{"compound": "InGaAlSb3", "space_group": "Cm, No. 8", "method": "DFT (r2SCAN)", "atomic volume [A^3/atom]": 31.1}
{"compound": "LiLu2Pt", "space_group": "Fm-3m, No. 225", "system": "under uniaxial strain of +0.8% in the [001] direction", "method": "SevenNet-l3i5 (machine-learned potential)", "atomic volume [A^3/atom]": 20.5}
{"compound": "Cd8Se2Te3S3", "space_group": "Pm, No. 6", "method": "DFT (PBE)", "calculated density [g/cc]": 5.208, "average nearest-neighbour interatomic distance [angstrom]": 2.659, "a [angstrom]": 7.653, "b [angstrom]": 4.433, "c [angstrom]": 14.67, "β (conventional cell) [degrees]": 100.2}
{"compound": "orthorhombic tridymite (silicon(IV) oxide)", "space_group": "C222_1, No. 20", "system": "biaxial ε_∥ = +1%, (100) plane", "method": "DFT (PBE)", "largest Si–ligand distance in the first coordination shell [angstrom]": 1.627}